DFT results

Co3Pt3Cu (space group #160); EAM (force field); bulk modulus B: 194 GPa
TiNb5Co8Ag2 (space group #10); PBEsol; volume per atom: 13.5 Å3/atom
La2Ru2Al (space group #71); PBEsol+DMFT; theoretical band-gap energy: 0.00 eV
Ta2RuPt (space group I4/mmm), neutral Ta vacancy, 32-atom cell; PBEsol; near-Fermi-level density of states (DOS, window half-width ≈ 0.4 eV): 0.735 states/eV per atom
orthorhombic perovskite scandium orthoaluminate, substitutional germanium on the aluminum site, Ge doping level: 25%; LDA (remark: doubtful); total spin moment ms of the cell: 0.225 μ_B; maximum site-projected spin moment: 0.059 μ_B
RuPtCoAl3 (space group #99); SevenNet-0 (machine-learned potential); volume per atom: 13.3 Å3/atom
LaScPd6 (space group #123), neutral scandium-on-lanthanum antisite defect, 32 atoms per supercell, pure elements as reference; r2SCAN+SOC; energy of formation: -0.10 eV
PdSn4 (space group P4/nbm), (101) surface, 8.5 Å film; r²SCAN; mean NN distance: 2.716 Å; vertical distance between the film's topmost and bottommost nuclei: 6.966 Å; minimum interatomic distance: 2.658 Å
Ta2Cr (space group #139), substitutional titanium on the chromium site, site fraction 1/9; HISS; near-Fermi-level density of states (DOS, window half-width ≈ 0.4 eV): 0.664 states/eV per atom
Np (neptunium) (space group #129), yttrium on a lattice site (site 2 of 2), site fraction 1/32; r²SCAN; substitutional energy: 2.25 eV
Au4In3Sb (space group #25), substitutional silver on the gold site (next to 2 Au, 3 In and 4 Sb), site fraction 1/16; WC; near-Fermi-level density of states (DOS, window half-width ≈ 0.4 eV): 0.347 states/eV per atom
Fe3Al2Si3 (space group #2), substitutional palladium on the iron site (8-fold site), site fraction 1/12; r2SCAN+rVV10; substitutional energy: 0.52 eV
Zr2VAuN (space group P4/mmm), Cr substituting for V, 12.5% Cr; HSE06; near-Fermi-level density of states (DOS, window half-width ≈ 0.4 eV): 0.325 states/eV per atom; spin polarisation near the Fermi level: 7.78 %; total spin moment ms of the cell: 19.96 μ_B; maximum site-projected spin moment: 2.904 μ_B
Pt2NiCu9 (space group #164); PBEsol; volume per atom: 11.9 Å3/atom
YZn2Ga2 (space group #139), (100) slab, 8.1 Å thin film; SevenNet-0 (machine-learned potential) (remark: doubtful: the cells may differ in a second way, such as a distortion that only some of them made, so their differences needn't come from the stated change); surface energy σ: 0.82 J/m2
Mg4Pt2Ag (space group #166), substitutional cadmium on the silver site, site fraction 1/4; r²SCAN; unit cell dimension a: 4.525 Å; unit cell dimension c: 21.44 Å; mean dopant-site bond length (CN = 14): 2.964 Å; change in average atomic volume: 0.592 %
AlNbCN (space group #156), (11-20) slab, 4.8 Å thin film; PBEsol; surface energy σ: 1.76 J/m2
BaRuIrGe2 (space group #119); PBEsol (remark: without LO-TO splitting); top zone-centre optical mode: 272 cm⁻¹
MoGaO4 (space group #109), (110) slab, 4.6 Å thin film; HSE03; maximum site-projected spin moment: 0.531 μ_B
YGeS (space group #129), (101) slab, 13.7 Å thin film; LDA; theoretical band-gap energy: 0.00 eV
Ti3TaMn2, (101) film, about 11 Å thick (on the ordered crystal's own axes), with Cu for the outermost Mn; HSE06; electron work function: 3.90 eV
V2TiMoS8 (space group #25), neutral sulfur-site vacancy (next to 2 Ti and 1 V), 24-atom host supercell; SCAN+rVV10; near-Fermi-level density of states (DOS, window half-width ≈ 0.4 eV): 0.358 states/eV per atom; spin polarisation near the Fermi level: -5.83 %; total spin moment ms of the cell: 3.14 μ_B; maximum site-projected spin moment: 0.990 μ_B
Y3CBi (space group #127), (100) slab, 10.3 Å thin film; vdW-DF-C09 (remark: doubtful: it includes the strain energy of another functional's geometry); surface energy σ: 1.42 J/m2
Heusler Rh2CuSn, (110) slab, 4.3 Å thin film; PBEsol; surface energy σ: 1.81 J/m2